First-principles data

formula; symmetry; case; functional; result
alpha-Al2O3; R-3c; Ge on Al's site next to Hf on Al's site, charge -1, spin 1/2, about C3 symmetry, nucleus: Hf with 6 O at 2.00 to 2.17 Å, part of the defect, 2.7 Å from the atom with the most spin; DD-PBE0 on HSE06 geometries; spin-up minus spin-down electron count in the atom's Voronoi cell 0.140 electrons
reconstructed m-HfO2(001) (initially bare) with 0.9 O→S substitutions per nm²; -; recoil ejection of HfS from the surface, one trajectory at a recoil energy of 21.61 eV, collective outward-normal kick to HfS including bridging ligands, 5 Hf-O and 2 S-Hf surface bonds, Hf 0.88 Å below the highest atom, 1.06 nm² cell, 0 K; r²SCAN molecular dynamics; "emission angle θ with respect to the surface normal as the HfO2S comes clear 24 deg; lateral center-of-mass kinetic energy of HfO2S upon detachment from the surface 0.35 eV; KE_rot + KE_vib of HfO2S as it clears the surface 0.78 eV; slab kinetic energy as HfO2S clears the surface 2.28 eV; maximum slab-atom displacement d_max as the HfO2S clears the surface 1.30 angstrom"